La26As13Te11Br2 [P1], close pair by r2SCAN => shortest Br···Br pair distance d_min 4.271 angstrom